Calculated properties

Q: What does DD-RSH-CAM give for a Si-for-N substitution in gallium nitride?
A: The Si off-site displacement, q = +3 is 1.81 Å.